{"formula": "Au6Ag5", "sg": "C2/m", "xc": "r2SCAN meta-GGA", "ε2^inter(0.5 eV)": 109, "ε2^inter(0.75 eV)": 49, "ε2^inter(1 eV)": 25, "ε2^inter(1.25 eV)": 13, "ε2^inter(1.5 eV)": 7.9, "ε2^inter(2 eV)": 3.9}
{"formula": "Cr2As3", "sg": "C2/m", "xc": "r2SCAN meta-GGA", "average net Bader charge per Cr atom [e]": 0.93, "average net Bader charge per As atom [e]": -0.62}